Calculated properties

Calculations on the reaction Ru(acac)2(CO)2 → Ru(acac)(CO)2* + acac* (Ru(acac)2(CO)2 = bis(acetylacetonato)dicarbonylruthenium) on wurtzite CoO(0001) with 5.7 bridging OH per nm² (a model of native cobalt oxide) (cell footprint 1.40 nm²) with rev-vdW-DF2//r²SCAN+rVV10 (remark: not checked against measurements; this method nearly closes the oxide's gap) yield a reaction energy (from the separated reactants to the adsorbed products, with the surface annealed) of -1.05 eV. With r²SCAN+rVV10, we obtain for the reaction Ru(tmm)(CO)3 → Ru(tmm)(CO)2* + CO (Ru(tmm)(CO)3 = tricarbonyl(trimethylenemethane)ruthenium) at a full inhibitor layer of pyridine (bound by pyridine → C5H4N* + H*; 2.0 per nm²), less one molecule per cell, on amorphous MoO₃ with 4.1 OH/nm² (model of the native oxide on Mo) (cell footprint 1.46 nm²) (remark: not checked against measurements; one patch of a glass that a learned potential made) a reaction energy (from the separated reactants to the adsorbed products) of 0.48 eV and a reaction energy (from the separated reactants to the separated products) of 0.78 eV. With optB88-vdW//r²SCAN+rVV10, we obtain for the reaction [C6H6O3P]* + Ru(tmm)(CO)3 → [C6H6O3P]Ru(tmm)(CO)2* + CO (Ru(tmm)(CO)3 = tricarbonyl(trimethylenemethane)ruthenium) at a full inhibitor layer of phenylphosphonic acid (bound by PhPO3H2 + OH* → PC6H6O3* + H2O; 3.4 per nm²) on amorphous SiO2 with 4.1 OH per nm² (1.45 nm² cell) (remark: not checked against measurements; one patch of a glass that a learned potential made; the slab has a lower form) a reaction energy (from the separated reactants to the adsorbed products) of 0.69 eV and a reaction energy (from the separated reactants to the separated products) of 0.92 eV. Calculations on the reaction O-H* + Hf(NMe2)4 → O-Hf(NMe2)3* + HNMe2 (Hf(NMe2)4 = tetrakis(dimethylamido)hafnium) at a full inhibitor layer of imidazole (bound by imidazole + OH* → C3H3N2* + H2O; 3.3 per nm²), less one molecule per cell, on a-HfO₂ slab with 6.7 surface OH per nm² (cell footprint 1.19 nm²) with HSE06-D3(BJ)//r²SCAN+rVV10 (remark: not checked against measurements; one patch of a glass that a learned potential made) yield a reaction energy (from the separated reactants to the adsorbed products) of -1.78 eV and a reaction energy (from the separated reactants to the separated products) of -1.28 eV. With optB88-vdW//r²SCAN+rVV10, we obtain for the reaction RuO4 → RuO3* + O* at a full inhibitor layer of (dimethylamino)dimethyl(octyl)silane (bound by SiMe2(nOct)(NMe2) → SiC12H28N* + ½ H2; 1.9 per nm²) on clean (0001) surface of ruthenium (cell footprint 1.57 nm²) (remark: not checked against measurements; its electronic state is in doubt) a reaction energy (from the separated reactants to the adsorbed products) of -4.92 eV. Calculations on the reaction [C4H9S]* + Ru(acac)2(CO)2 → [C4H9S]Ru(acac)2(CO)* + CO (Ru(acac)2(CO)2 = bis(acetylacetonato)dicarbonylruthenium) at a full inhibitor layer of butanethiol (bound by BuSH → C4H9S* + ½ H2; 5.6 per nm²), less one molecule per cell, on bare TiN(100) surface (cell footprint 1.78 nm²) with rev-vdW-DF2//r²SCAN+rVV10 (remark: not checked against measurements; the reference layer relaxed to a lower form) yield a reaction energy (from the separated reactants to the separated products) of 3.54 eV. Calculations on the reaction N-H* + Ru(EtCp)2 → N-Ru(EtCp)* + EtCpH (Ru(EtCp)2 = bis(ethylcyclopentadienyl)ruthenium) at a full inhibitor layer of (3-aminopropyl)triethoxysilane (bound by APTES → SiC9H22NO3* + H*; 1.7 per nm²), less one molecule per cell, on a-Si₃N₄ with 4.3 NH₂/nm² and 4.3 NH/nm² (cell footprint 1.16 nm²) with rev-vdW-DF2//r²SCAN+rVV10 (remark: not checked against measurements; its edge-sharing tetrahedra may be unusually reactive; one patch of a glass that a learned potential made; the slab has a lower form) yield a reaction energy (from the separated reactants to the adsorbed products) of 1.10 eV. Calculations on the reaction Ru(tmm)(CO)3 → Ru(tmm)(CO)2* + CO* (Ru(tmm)(CO)3 = tricarbonyl(trimethylenemethane)ruthenium) at a full inhibitor layer of isopropanol (bound by iPrOH → C3H7O* + ½ H2; 3.4 per nm²) on clean (111) surface of copper (cell footprint 1.48 nm²) with optB88-vdW//r²SCAN+rVV10 (remark: not checked against measurements; the inhibitors move aside, over an unknown barrier) yield a reaction energy (from the separated reactants to the adsorbed products) of 0.72 eV. With optB88-vdW//r²SCAN+rVV10, we obtain for the reaction MoO2Cl2 → MoOCl2* + O* at a full inhibitor layer of butanethiol (bound by BuSH → C4H9S* + ½ H2; 6.1 per nm²) on clean (110) surface of tungsten (cell footprint 1.48 nm²) (remark: not checked against measurements; the inhibitors move aside, over an unknown barrier) a reaction energy (from the separated reactants to the adsorbed products) of -2.68 eV. Calculations on the reaction Si-H* + HfCp(NMe2)3 → Si-Hf(NMe2)3* + CpH (HfCp(NMe2)3 = (cyclopentadienyl)tris(dimethylamido)hafnium) on H–Si(110) (every top-layer Si singly H-terminated) (cell footprint 1.25 nm²) with HSE06-D3(BJ)//r²SCAN+rVV10 (remark: not checked against measurements) yield a reaction energy (from the separated reactants to the separated products) of 0.50 eV. With rev-vdW-DF2//r²SCAN+rVV10, we obtain for the reaction Ru(EtCp)2 → C14H17Ru* + H* (by C-H scission; Ru(EtCp)2 = bis(ethylcyclopentadienyl)ruthenium) at a full inhibitor layer of bis(dimethylamino)dimethylsilane (bound by SiMe2(NMe2)2 + H* → SiC4H12N* + C2H7N; 1.9 per nm²), less one molecule per cell, on disordered RuO₂ layer on Ru(0001), with 3.8 OH per nm² (a model of ruthenium's native oxide) (cell footprint 1.57 nm²) (remark: not checked against measurements; its electronic state is in doubt; one patch of a glass that a learned potential made) a reaction energy (from the separated reactants to the adsorbed products) of 0.29 eV. With rev-vdW-DF2//r²SCAN+rVV10, we obtain for the reaction Ru(cymene)(chd) → Ru(chd)* + cymene* (Ru(cymene)(chd) = (1,3-cyclohexadiene)(p-cymene)ruthenium) on clean (110) surface of molybdenum (cell footprint 1.12 nm²) (remark: not checked against measurements) a reaction energy (from the separated reactants to the adsorbed products, with the surface annealed) of -3.05 eV.